According to r2SCAN meta-GGA, chalcopyrite MgSiAs2 (102) (remark: on (102), next to As and Si) has an energy of H2's fragments side by side in r2SCAN of -1.08 eV.
According to r2SCAN meta-GGA, NiSc2Si3 (111) (#59) (NM calculation) has a work function of 4.34 eV.
At the r2SCAN meta-GGA level, PrPO4 (#141) shows a density of 4.87 g/cm³ and an energy above competing phases of 31 meV/atom.
At the r2SCAN meta-GGA level, Al5Sr3 (#194) shows a bulk modulus of 43 GPa.
At the r2SCAN with independent particles and HSE06's gap, at 589 nm level, Sc2TiO5 (Cmc21) (gap: HSE06, wavelength: 589, thickness: 500) shows a refractive index at 589 nm, if that lies below the direct gap of 2.06 and a birefringence at 589 nm, if that lies below the direct gap of 0.045.
At the r2SCAN meta-GGA level, V36C23P (#25) (NM calculation) shows a formation energy of -0.60 eV per atom.
At the HSE06 hybrid DFT level, Mn2TeO6 (P42/mnm) shows a volume of 10.9 Å³ per atom.
At the r2SCAN meta-GGA level, Nb6Mn3O11 (0001) (#164) shows a work function of 3.93 eV.